formula & system & functional & remark & initial-state O 1s core-level binding energy shift relative to the O average in the defect-free film [eV] & ΔE$_{B}$(O 1s, initial state) with respect to the same site in the defect-free cell [eV] \\
\hline
a-InGaZnO$_{4}$ obtained at a quenching rate of 270 K ps⁻¹ & O atom (bonded to 2 In and 1 Ga; 3.71 Å from the defect) at an O vacancy (charge 0; the missing O was bonded to 2 In and 2 Zn; nearest metals Zn at 1.7 Å, In at 1.9 Å, In at 2.1 Å, Zn at 2.6 Å and Zn at 3.2 Å) & r2SCAN & not checked against measurements; a learned potential made the glass; with the core hole its sign may differ & 0.18 & -0.05 \\
amorphous Ga2O3 & O atom (bonded to 3 Ga; 2.83 Å from the defect) at interstitial H (charge -1; as H on metal; nearest metals Ga at 1.5 Å, Ga at 2.7 Å, Ga at 2.9 Å, Ga at 3.1 Å and Ga at 3.4 Å) & r2SCAN & not checked against measurements; a learned potential made the glass; usually not the lowest form at this charge; without the cell's charged background, about 0.2 eV higher per unit of positive charge; with the core hole its sign may differ & -0.13 & -0.35 \\